First-principles data

Calculations on CoNiCa2N2 in P4_2/mnm, #136 (double counting: fixed, bands: r2scan, kelvin: 600) with r2SCAN+DMFT at 600 K with a fixed double counting, paramagnetic yield a paramagnet's gap by DMFT of 0.0 eV and a paramagnet's largest lasting local moment along one axis by DMFT of 1.30 μB.
Calculations on GaNb4C2 in Cmcm, #63 with PBEsol+DMFT at 600 K with a fixed double counting, paramagnetic yield a paramagnet's gap by DMFT of 0.0 eV, a mass enhancement by DMFT of 1.08, an electronic heat capacity coefficient γ by DMFT, per formula unit of 8.1 mJ/(mol K²), a largest instantaneous local moment along one axis by DMFT of 1.69 μB and a paramagnet's largest lasting local moment along one axis by DMFT of 0.09 μB.